{"formula": "AlGeSiO6", "sg": "P2", "case": "-0.8% biaxial strain in the (001) plane", "xc": "DFT (LDA)", "D(E) averaged from about 0.2 eV below to about 0.2 eV above EF [states/eV per atom]": 0.763, "energy difference ΔE with respect to the unstrained lattice [meV per atom]": 0.681, "average in-plane normal stress (+ tensile, − compressive) [GPa]": -0.783}
{"formula": "Mn1 N1 P1 Sn1", "sg": "P3m1", "xc": "DFT (PBE)", "D(E) averaged from about 0.2 eV below to about 0.2 eV above EF [states/eV per atom]": 0.498, "average Fermi velocity [10⁵ m/s]": 3.203, "spin polarization around the Fermi energy [%]": -21.56, "maximum atom-resolved spin moment [μB]": 2.472}